First-principles data

Q: What does r2SCAN+rVV10 give for rhombohedral AcI₂F (R3m)?
A: The conduction-band effective mass is 0.78 m₀.

Q: What does r2SCAN meta-GGA give for the 193Ir Mössbauer spectrum of FeIr6Zn (P4/mmm)?
A: The average Mössbauer isomer shift (IS) referenced to iridium metal is 0.19 mm/s.